Calculated properties

ZrNiGe half-Heusler, under biaxial strain of +3% in the (001) plane | HSE | theoretical band gap 0.54 eV
LaBi2O4Br (P4/mmm), +1.6% uniaxial strain along [100], other dimensions held | vdW-DF3-opt1 | theoretical band gap 0.98 eV
ReAlGe (P4/nmm) | HSE | theoretical band gap 0.81 eV
ordered Mg$_{0.5}$Zn$_{0.5}$BeSe$_{2}$ (I-4) | r²SCAN | theoretical band gap 3.21 eV